{"formula": "zinc blende SiC", "case": "point defect Y(Si), q = +1, spin state 2S = 2", "xc": "r²SCAN", "distance of the yttrium atom from its nominal lattice position [angstrom]": 0.16}